DFT results

formula	space group	system	theory	result
Ca₂PtAg	Fm-3m	spin-orbit: if heavy	the bands' velocities (r2SCAN, with PBEsol's spin-orbit correction)	plasma energy ħω_p (r2SCAN) 5.12 eV
Y₃BiSb₂	Immm	spin-orbit: if heavy	the bands' velocities (r2SCAN, with PBEsol's spin-orbit correction)	plasma energy ħω_p (r2SCAN) 2.05 eV
Pd₅B₂	C2/c	-	DFT-r2SCAN	plasma energy ħω_p (r2SCAN) 4.26 eV; r2SCAN resistivity of a square wire of width 8 nm at room temperature 33.8 μΩ·cm; ρph(77 K) from Ziman's formula with r2SCAN 3.07 μΩ·cm; r2SCAN Drude scattering time τ at room temperature 14.0 fs; r2SCAN phonon-limited TCR at room temperature 0.378 % per K; ratio of the largest to the smallest principal resistivity calculated with r2SCAN 1.32
KCaAu₁₀	Pmmm	-	DFT-r2SCAN	plasma energy ħω_p (r2SCAN) 5.90 eV; r2SCAN resistivity of a square wire of width 8 nm at room temperature 16.2 μΩ·cm; ρph(77 K) from Ziman's formula with r2SCAN 3.12 μΩ·cm; r2SCAN Drude scattering time τ at room temperature 10.5 fs; r2SCAN phonon-limited TCR at room temperature 0.338 % per K; ratio of the largest to the smallest principal resistivity calculated with r2SCAN 2.59
LiPtAl₂	Fm-3m	spin-orbit: if heavy	the bands' velocities (r2SCAN, with PBEsol's spin-orbit correction)	plasma energy ħω_p (r2SCAN) 6.68 eV
HfZrB₄	P6/mmm	spin-orbit: if heavy	the bands' velocities (r2SCAN, with PBEsol's spin-orbit correction)	plasma energy ħω_p (r2SCAN) 4.52 eV
Ca₂Pd₆Be	Fm-3m	-	DFT-r2SCAN	plasma energy ħω_p (r2SCAN) 4.70 eV; r2SCAN resistivity of a square wire of width 8 nm at room temperature 23.9 μΩ·cm; ρph(77 K) from Ziman's formula with r2SCAN 1.24 μΩ·cm; r2SCAN Drude scattering time τ at room temperature 32.1 fs; r2SCAN phonon-limited TCR at room temperature 0.365 % per K; ratio of the largest to the smallest principal resistivity calculated with r2SCAN 1.00
ScTiNbB₆	P6mm	-	DFT-r2SCAN	plasma energy ħω_p (r2SCAN) 2.76 eV; r2SCAN resistivity of a square wire of width 8 nm at room temperature 42.6 μΩ·cm; ρph(77 K) from Ziman's formula with r2SCAN 0.59 μΩ·cm; r2SCAN Drude scattering time τ at room temperature 45.4 fs; r2SCAN phonon-limited TCR at room temperature 0.532 % per K; ratio of the largest to the smallest principal resistivity calculated with r2SCAN 1.02